DFT results

r2SCAN+rVV10 gives the thallium gallium antimonide Tl3GaSb4 (Cm, #8) a volume per atom of 31.3 Å^3/atom.
r2SCAN+rVV10 predicts that MgAl2Se4 (Pnma) has a volume per atom of 22.3 Å^3/atom.
r2SCAN gives the ruthenium oxide Ru2O5 (Pbcm, #57) a volume per atom of 10.6 Å^3/atom.
PBEsol gives the titanium nickel antimonide Ti5NiSb2 (I4/mcm, #140) a volume per atom of 16.7 Å^3/atom.
r2SCAN+rVV10 gives CuSc2O4 (P21/c) a volume per atom of 11.0 Å^3/atom.
r2SCAN gives Sr2AlSbO5 (P-1, #2) a volume per atom of 16.1 Å^3/atom.
r2SCAN+rVV10 predicts that the iron gallium telluride Fe2Ga2Te5 (P2, #3) has a volume per atom of 28.2 Å^3/atom.
r2SCAN predicts that the hafnium tantalum carbide Hf2TaC (P63/mmc, #194) has a volume per atom of 16.7 Å^3/atom.